Simulation summary

Formula  System  Theory  Remark  Result
amorphous SiO₂ dried to 1.4 free OH per nm², with strained Si atoms exposed  reaction RuO4 → RuO4* (with its Ru=O added across a bond of the surface's Si, which opens), simulation cell cross-section 1.45 nm²  r²SCAN+rVV10  not checked against measurements; one patch of a glass that a learned potential made; the slab has a lower form  E(adsorbed products) − E(separated reactants) -1.03 eV
bare molybdenum(110)  reaction benzotriazole → C6H5N3* (with its ring open), simulation cell cross-section 1.12 nm²  r²SCAN+rVV10  not checked against measurements  E(adsorbed products) − E(separated reactants) -4.96 eV
bare Cu(111)  reaction HfCpCl3 → HfCl3* + C5H5* (HfCpCl3 = trichloro(cyclopentadienyl)hafnium) at a full inhibitor layer of aniline (bound by aniline → C6H6N* + ½ H2; 5.4 per nm²), less one molecule per cell,, 1.48 nm² cell  r²SCAN+rVV10  not checked against measurements  E(adsorbed products) − E(separated reactants) 1.47 eV
a-Al₂O₃ (7.2 OH/nm²)  reaction C3H9Si* + H2O → C3H10OSi + H* at a full inhibitor layer of (dimethylamino)trimethylsilane (bound by SiMe3(NMe2) + H* → SiC3H9* + C2H7N; 2.7 per nm²), simulation cell cross-section 1.11 nm²  optB88-vdW//r²SCAN+rVV10  r2SCAN+rVV10 missed its lab check on layers' densities and losses; one patch of a glass that a learned potential made; the slab has a lower form  E(adsorbed products) − E(separated reactants) 0.15 eV; reaction energy between isolated reactants and isolated products 0.61 eV; desorption energy E_des of the gas-phase product 0.46 eV
bare W(110)  reaction Hf(NEtMe)4 → C12H31HfN4* + H* (by C-H scission; Hf(NEtMe)4 = tetrakis(ethylmethylamido)hafnium), 1.13 nm² cell  RPBE//r²SCAN+rVV10  not checked against measurements  E(adsorbed products) − E(separated reactants) -0.27 eV
formation of SiH₂OC(CH₃)(CHC(CH₃)(O))* and H* from SiH₃OC(CH₃)(CHC(CH₃)(O))* on the PtSi(011) surface terminated by Si atoms (axes chosen so that b < a < c)  -  rev-vdW-DF2  not checked against measurements; a lower, chelated state may have been missed  reaction energy with each species adsorbed separately -0.91 eV
cleavage of hydrogen from surface-bound SiH₂Br₂, with SiHBr₂ and H both staying adsorbed, on TaSi₂(101̄2) terminated by silicon  -  RPBE//rev-vdW-DF2  not checked against measurements  reaction energy with each species adsorbed separately -0.33 eV
hydrogenated amorphous silicon nitride (a-SiN:H, 20 at.% H, Si₄₄N₆₂H₂₆ supercell)  reaction Si-H + NH3 → Si-NH2 + H2 of one molecule with one Si-H bond, attack at Si bearing 1 H and 3 N, leaving H attached to 1 Si, one 1.46 Å bond chosen as representative  rev-vdW-DF2 on r²SCAN+rVV10 geometries  the same calculation in r2SCAN+rVV10 missed its lab check on reaction energies; the glass is a bond-switching model  E_products − E_reactants (free molecule and empty glass as reactants, byproduct removed to the gas phase) -0.37 eV
dissociation of adsorbed CCHCH₂O into adsorbed CCHCHO and H on Co(0001)  -  r²SCAN+rVV10//rev-vdW-DF2  not checked against measurements  reaction energy with each species adsorbed separately 0.03 eV
chlorine transfer to the surface (SiH₂Cl₂* → SiH₂Cl* + Cl*) on Si-terminated CoSi₂(111) with an initial Si adatom density of 16.1 nm⁻²  cell cross-section 1.12 nm^2  RPBE//rev-vdW-DF2  not checked against measurements  reaction energy with each species adsorbed separately -0.67 eV
fragmentation NH₂NH(a) → NH₂(a) + NH(a) on (101̄1)-oriented ε-TaN with nitrogen termination  -  r²SCAN+rVV10//rev-vdW-DF2  not checked against measurements  reaction energy with each species adsorbed separately -3.13 eV
Al(CH₃)₂Cl(ads) → Al(CH₃)₂(ads) + Cl(ads) on IrAl(110) with mixed Al/Ir termination  -  RPBE//rev-vdW-DF2  this method puts whole depositions too far uphill  reaction energy with each species adsorbed separately 0.30 eV